DFT results

[rev-vdW-DF2] CH2OH adspecies on the Al termination of RuAl(100) (remark: this method missed its lab check): formation energy (gas-phase references: CH4, H2O, H2) = 0.53 eV
[rev-vdW-DF2] Co(CO)2 adspecies on the Si termination of CoSi2(111) (remark: this method missed its lab check): E_f (vs. Co(s), CH4(g), H2O(g), H2(g)) = 2.12 eV
[r2SCAN meta-GGA] N on O's site in amorphous InGaZnO4 of low density (4.75 g/cm³), mean over sites, Fermi level at the conduction band minimum, against ½N2 and ½O2 (remark: a learned potential made the glass; not checked against measurements, and a related check on crystals missed; a single hole may be bound too weakly): formation energy in charge state 0 = 4.54 eV
[r2SCAN+rVV10//rev-vdW-DF2] SiF2I adsorbed on Si-terminated ZrSi2(021) (axes c < a < b) (remark: the same calculation in rev-vdW-DF2 missed its lab check): E_f (vs. HF(g), SiH4(g), HI(g), H2(g)) = -4.46 eV